Calculated properties

Formula & Space group & System & Functional & Remark & Result \\
\hline
Sr5Se4Te & I4/m & - & GGA-PBEsol & - & K0 43 GPa \\
Sb4SSeTe4 & - & free-standing 2D crystal, uniaxial strain εxx = +1%, x ∥ shortest lattice vector & revTPSS & - & computed minimum direct energy gap 0.942 eV \\
CuGa2PSe2 & I-4m2 & constrained to the CuGa2AsSe2 lattice & r²SCAN & - & mean NN distance 2.413 Å; average P-site bond length (4 nearest neighbors) 2.397 Å \\
WMo3TiC5 & Amm2 & constrained to the WMo3CrC5 lattice & GGA-PBEsol & - & computed band-gap energy 0.0 eV \\
C16H11BrO & P21/c & P = 1.5 GPa & rVV10 & doubtful & CBM effective mass 5.20 m_e \\
Cd2HgZn2Te5 & R3m & ordering with R3m symmetry, 30% of pairs unlike & r²SCAN & - & CBM effective mass 0.07 m_e \\
FeNi4Zn2Sn & P4/mmm & - & MACE-MPA-0 (machine-learned potential) & not the ground state; doubtful: it relaxed to a cell whose proportions differ from the given one's by over 8% & modulus of rigidity (Hill average) 48.59 GPa; VRH Young's modulus 131.1 GPa; C11 207.2 GPa; C12 77.48 GPa; C13 143.2 GPa; C33 186.0 GPa \\
Ga2AlP3 & Cm & P = 3 GPa & GLLB-SC & - & computed band-gap energy 2.4 eV \\
IrCo4Rh2 & R3m & - & MACE-MPA-0 (machine-learned potential) & - & lowest zone-center optical phonon frequency (negative if imaginary) 54.75 cm^-1 \\
FeRh2Al3 & P4/mmm & - & r²SCAN & doubtful: the average over energy may be far from the value at the Fermi level itself, and can even change the other way & mean density of states in a window of roughly ±0.2 eV centred on EF 0.359 states/eV per atom \\
Sn2CdO2I2 & C2/m & - & r2SCAN+rVV10 & - & volume 25 Å^3/atom \\
C12H10O2 & P21/c & - & HSE06+D3 & - & computed band-gap energy 3.4 eV \\
Mo5Pd & P4/mmm & constrained to the Ta5Pd lattice & v2-sregTM & - & computed band-gap energy 0.0 eV \\
RuSn8 & P-62m & - & GGA-PBEsol & without LO-TO splitting & top zone-centre optical mode 189 cm^-1 \\
Mg3HgSe4 & Pmm2 & on the lattice of Cd3HgSe4 & mBEEF & - & mh* (harmonic average over directions) 0.798 m_e \\
NaLiNb2S4 & P-3m1 & - & GGA-PBEsol & - & CBM effective mass 0.56 m_e \\